Computed values

Calculations on γ-titanium monoaluminide [#123] with HSE06 yield a density of states N(E) averaged over approximately E_F ± 0.2 eV of 0.553 states/eV per atom, a mean Fermi velocity ⟨v_F⟩ of 5.457 10⁵ m/s, a Hill-averaged shear modulus G_H of 84.11 GPa, a Hill Young's modulus E_H of 205.2 GPa, an elastic constant C11 of 228.9 GPa and an elastic constant C12 of 61.30 GPa. Experiment gives TiAl (γ, P4/mmm) a shear modulus of 75.7 GPa (298 K) and a Young's modulus of 175 GPa. Calculations on Cd3In [#221] (+1.6% biaxial strain in the (001) plane) with PBEsol yield a density of states N(E) averaged over approximately E_F ± 0.2 eV of 0.346 states/eV per atom, a mean Fermi velocity ⟨v_F⟩ of 14.00 10⁵ m/s and an average of the two in-plane principal stresses (tension taken as positive) of 1.386 GPa. Calculations on B2 NiMn [Pm-3m] (-2% uniaxial strain along [001]) with PBEsol yield a density of states N(E) averaged over approximately E_F ± 0.2 eV of 0.750 states/eV per atom, a mean Fermi velocity ⟨v_F⟩ of 3.377 10⁵ m/s, a spin polarisation in the vicinity of the Fermi level of -62.74 %, a largest local spin magnetic moment μ_spin of 3.420 Bohr magnetons and an axial stress under uniaxial loading (tensile positive) of -0.331 GPa. Calculations on BaOsSbO6 [#149] with LDA yield a density of states N(E) averaged over approximately E_F ± 0.2 eV of 0.650 states/eV per atom, a spin polarisation in the vicinity of the Fermi level of 47.32 % and a largest local spin magnetic moment μ_spin of 0.862 Bohr magnetons. Calculations on Cd3PtGa3Ge2 [#189] (at 3 GPa) with LAK (remark: doubtful) yield a density of states N(E) averaged over approximately E_F ± 0.2 eV of 0.349 states/eV per atom. With WC, we obtain for CoAgSn2 [#164] a density of states N(E) averaged over approximately E_F ± 0.2 eV of 0.669 states/eV per atom and a mean Fermi velocity ⟨v_F⟩ of 5.306 10⁵ m/s. Calculations on MgLa2CrO6 [#148] (+1.6% biaxial strain in the (0001) plane) with r²SCAN yield a density of states N(E) averaged over approximately E_F ± 0.2 eV of 0.515 states/eV per atom, a spin polarisation in the vicinity of the Fermi level of 100 %, a largest local spin magnetic moment μ_spin of 2.060 Bohr magnetons, an E_strained − E_unstrained of 6.048 meV atom⁻¹ and an average of the two in-plane principal stresses (tension taken as positive) of 5.308 GPa. Calculations on Zr3Ti3Ga2 [#187] with BLYP (remark: doubtful: the average over energy may be far from the value at the Fermi level itself, and can even change the other way) yield a density of states N(E) averaged over approximately E_F ± 0.2 eV of 0.925 states/eV per atom. With r²SCAN, we obtain for Fe2Mn [#71] (remark: not the ground state) a density of states N(E) averaged over approximately E_F ± 0.2 eV of 0.704 states/eV per atom, a mean Fermi velocity ⟨v_F⟩ of 3.921 10⁵ m/s, a spin polarisation in the vicinity of the Fermi level of -58.40 % and a largest local spin magnetic moment μ_spin of 3.619 Bohr magnetons. Calculations on V2MnAl [#131] with LDA yield a density of states N(E) averaged over approximately E_F ± 0.2 eV of 0.636 states/eV per atom. With SG4, we obtain for Nb2TaVGe2 [#71] a density of states N(E) averaged over approximately E_F ± 0.2 eV of 0.635 states/eV per atom. With MN15-L, we obtain for Ag5Li3 [#123] (at 9 GPa) a density of states N(E) averaged over approximately E_F ± 0.2 eV of 0.315 states/eV per atom. Calculations on Ta2RuN3 [#174] with r²SCAN yield a density of states N(E) averaged over approximately E_F ± 0.2 eV of 0.626 states/eV per atom. With LDA, we obtain for ZnPd2In [#123] a density of states N(E) averaged over approximately E_F ± 0.2 eV of 0.407 states/eV per atom, a mean Fermi velocity ⟨v_F⟩ of 7.028 10⁵ m/s and a relative total energy (Fm-3m phase taken as zero) of -7.49 meV atom⁻¹. Calculations on La2OsRhSi4 [#38] (+1% uniaxial strain along [100]) with r²SCAN yield a density of states N(E) averaged over approximately E_F ± 0.2 eV of 0.414 states/eV per atom, an E_strained − E_unstrained of 1.194 meV atom⁻¹ and an axial stress under uniaxial loading (tensile positive) of 1.821 GPa. With r²SCAN, we obtain for Ba3SrAu2O [#12] (-1% uniaxial strain along [010]) a density of states N(E) averaged over approximately E_F ± 0.2 eV of 0.748 states/eV per atom, an E_strained − E_unstrained of 0.454 meV atom⁻¹ and an axial stress under uniaxial loading (tensile positive) of -0.322 GPa.